Calculated properties

1. tetragonal WMo6 (space group I4/mmm), (101) slab, film 9.3 angstroms in thickness: HISS work function 3.6 eV
2. tetragonal Y5ScAl4 (space group P4/mmm), (110) slab, film 7.5 angstroms in thickness: GGA-PBEsol work function 3.5 eV
3. PtTe5 (space group P2/m), (100) surface, 10.2 Å film: HISS work function 5.2 eV
4. VZrCN (space group R-3m), (11-20) surface, 7.7 Å film: vdW-DF3-opt1 work function 3.4 eV
5. rhombohedral Ti2InN (space group R3m), (11-20) slab, film 4.6 angstroms in thickness: HISS work function 3.8 eV
6. Ti3Zr2C2N3 (space group C2/m), (100) surface, 9.0 Å film: r²SCAN work function 3.9 eV
7. tetragonal Mg4AgCu (space group I422), (100) slab, film 6.5 angstroms in thickness: LDA work function 3.5 eV
8. HfPd3, (0001) surface slab, thickness t ≈ 12 Å: HSE work function 4.9 eV